MoSi<sub>15</sub>C<sub>16</sub> [I-43m, #217] was studied in r2SCAN meta-GGA, where its bulk modulus K equals 223 GPa.